{"compound": "YBe[BO3(OH)](OH)", "space_group": "P21/c, no. 14", "method": "DFT-HSE06", "calculated minimum vertical gap between the valence and conduction bands [eV]": 6.82}
{"compound": "RbCuCoO2", "space_group": "P2/c, no. 13", "method": "r²SCAN+U", "calculated minimum vertical gap between the valence and conduction bands [eV]": 1.93}
{"compound": "K3CoO2", "space_group": "Pnma, no. 62", "method": "DFT-HSE06", "calculated minimum vertical gap between the valence and conduction bands [eV]": 2.92}
{"compound": "Fe2ZrO5", "space_group": "C2/c, no. 15", "method": "DFT-HSE06", "calculated minimum vertical gap between the valence and conduction bands [eV]": 3.78, "calculated band gap with SOC [eV]": 3.72}
{"compound": "Zn3GaN3", "space_group": "P2/m, no. 10", "method": "DFT-HSE06", "calculated minimum vertical gap between the valence and conduction bands [eV]": 1.19}
{"compound": "KMoO2(PO4)", "space_group": "Fddd, no. 70", "method": "DFT-HSE06", "calculated minimum vertical gap between the valence and conduction bands [eV]": 4.42}
{"compound": "SrFe5OsO11", "space_group": "P63mc", "method": "r²SCAN+U", "calculated minimum vertical gap between the valence and conduction bands [eV]": 1.66}
{"compound": "Zr7CN8", "space_group": "C2/m, no. 12", "method": "DFT-HSE06", "calculated minimum vertical gap between the valence and conduction bands [eV]": 1.16}
{"compound": "CuZn3O4", "space_group": "Pc, no. 7", "method": "r²SCAN+U+rVV10", "calculated minimum vertical gap between the valence and conduction bands [eV]": 1.08}
{"compound": "BaYO(BO3)", "space_group": "P3121", "method": "DFT-r2SCAN", "calculated minimum vertical gap between the valence and conduction bands [eV]": 4.36}
{"compound": "MgHgSe2", "space_group": "Pmn21", "method": "DFT-HSE06", "calculated minimum vertical gap between the valence and conduction bands [eV]": 1.35, "calculated band gap with SOC [eV]": 1.29}
{"compound": "Sr5ZnP4", "space_group": "Pnma, no. 62", "system": "spin-unpolarized", "method": "DFT-r2SCAN", "calculated minimum vertical gap between the valence and conduction bands [eV]": 1.02}